Formula	Symmetry	Case	Method	Remark	Result
Al0.25Ga0.75N with Si3N4 films on its polar faces	-	Al atom (bonded to 3 N at 1.92 to 1.93 Å; 0.0 Å from the defect's centre; 0.7 Å into the Al0.25Ga0.75N from the interface at the metal face (0001) of Al0.25Ga0.75N) at an Al dangling bond (backed by three N) (charge 0; spin moment 1 μB; 0.7 Å into the Al0.25Ga0.75N from the interface at the metal face (0001) of Al0.25Ga0.75N) in a stack	PBEsol ΔSCF on HSE06 geometries	atoms' shifts narrowly missed their lab check; one small model of the interface; the frozen core made Al's shifts 12% off in test molecules	initial-state part of the Al 2p shift (relative to the same atom without the defect) 0.51 eV; final-state (screening) part of the Al 2p shift (relative to the same atom without the defect) -0.30 eV
rock-salt TaC	Fm-3m	N-on-C substitution	r²SCAN	not checked against measurements	relaxation volume -0.5 Å³; slope of the formation energy with tensile biaxial strain in the (001) plane 16 meV/%; slope of the formation energy with tensile strain under uniaxial stress along [100] 7 meV/%
OH-covered Cu2O(100) (5.6 bridging OH per nm²), a model for native Cu oxide	-	reaction HfCp(OMe)3 → Hf(C5H5)(OMe)2* + OMe* (with one of the surface's OH pulled off it and onto the Hf, so that the unit has no bond to the surface; HfCp(OMe)3 = (cyclopentadienyl)trimethoxohafnium), lateral cell area 1.43 nm², under 10 Pa of gas	transition-state theory on rev-vdW-DF2//r²SCAN+rVV10	this method missed its lab check on sticking probabilities; a product has no bond to the surface, and might desorb; the product can fall back, so it assumes a further step that takes 1 s; with estimated vibrations	log10 of the net rate per site in s⁻¹, ignoring competing reactions (150 °C) -6.0; log10 of the net rate per site in s⁻¹, ignoring competing reactions (250 °C) -8.2; log10 of the net rate per site in s⁻¹, ignoring competing reactions (350 °C) -9.6; log10 of the net rate per site in s⁻¹, ignoring competing reactions (450 °C) -10.7
third transition state in the aqueous cleavage of the Si-O bond of SiF3-OH by OH⁻	-	3 further explicit waters, etchant at 1 mol/L, associative path; at this point: 2 H transfers	ωB97M-V/SMD//B3LYP-D4	-	Si-O Wiberg bond order (bond to the leaving group) 0.47; intrinsic atomic orbital charge on the central Si 1.93 e; intrinsic atomic orbital charge on the leaving O -0.80 e
the reaction Rh(acac)(cod)* → Rh(CH3C(O)CHC(CH2)O)(cod)* + H* on Rh(111) precovered with 5.1 H per nm²	-	1.57 nm² cell, acac: acetylacetonate, cod: 1,5-cyclooctadiene	RPBE//rev-vdW-DF2	-	energy of the transition state less that on the clean surface, both relative to the gas 0.17 eV
amorphous ternary oxide containing indium and zinc in a mole ratio of 1 to 3	-	In atom (bonded to 6 O at 2.12 to 2.30 Å) (the lower in coupling of 2 such), quenched sample no. 3, free of defects	r²SCAN with semicore states	such values missed their lab check, which had only other elements; a learned potential made the glass	quadrupole coupling C_Q of ¹¹⁵In -74 MHz
Mo(110) surface with a 1/2 ML (2×1) oxygen overlayer in threefold sites	-	surface Mo atom (bonded to O, H and 10 Mo, and to O of the adsorbate; 1.2 Å below the adsorbate-free surface's top heavy atom) beside the adsorbed product of the step H2O → OH* + H* (H2O dissociates at a bond to H), surface coverage 0.89 nm⁻²	PBEsol ΔSCF on r²SCAN+rVV10 geometries	the product may have lower forms	core-level Mo 3d5/2 binding energy (from the Fermi level, calibrated to one measured line) 228.24 eV; core-level Mo 3d5/2 binding-energy shift (relative to the substrate's own line) 0.35 eV
polar tetragonal (P4mm) PbTiO3(001) slab between the (001) faces of two short-circuited platinum electrodes	-	17 cation planes with PbO outermost, ε_biaxial = -1%, Pt in the fcc structure strained to the film's in-plane cell, sharp-interface monodomain model	r²SCAN+rVV10	not checked against measurements	out-of-plane zero-field polarization of the structure in the film's middle 97.5 μC/cm²; electric displacement field in the film's middle 96.8 μC/cm²; out-of-plane strain in the film's middle (relative to the bulk at the same in-plane lattice) -0.5 %; mean out-of-plane polar cation-anion offset in the bulk 0.47 Å